DFT results

## Cu1 S3 Sb1 (R3̄)
HSE06 + SOC results
undoped thermopower at 600 K with ∇T along a: -300 μV/K
undoped thermopower at 900 K with ∇T along a: -111 μV/K
thermopower S (undoped, c direction, 600 K): -730 μV/K
thermopower S (undoped, c direction, 900 K): -506 μV/K

## ThCr2Si2-type BaZn₂P₂, conduction electrons
HSE06 + SOC results
(PF/τ)_max (300 K): 3.2 ×10¹⁰ W/(m K² s)
(PF/τ)_max (600 K): 8.7 ×10¹⁰ W/(m K² s)
(PF/τ)_max (900 K): 16 ×10¹⁰ W/(m K² s)